Compound  System  Theory  Remark  Quadrupole coupling eQVzz/h of ⁴⁷Ti [MHz]
wurtzite aluminum nitride  complex of Ti replacing Al and Ge replacing Al, charge -1, spin 1/2, about Cs symmetry, nucleus: Ti with 4 N at 1.88 to 2.20 Å and 1 Ge at 2.62 Å, part of the defect and with the most spin  r2SCAN on HSE06 geometries  not checked against measurements  -25.0
rutile (titanium dioxide)  Co replacing Ti, charge -1, spin 2, about D2h symmetry, nucleus: Ti with 6 O at 1.90 to 1.99 Å, 2.93 Å from the atom with the most spin, mean of 2 alike  DD-PBE0 on HSE06 geometries  not checked against measurements; the ground state is unsure; the sign means little, as η is near 1  17.1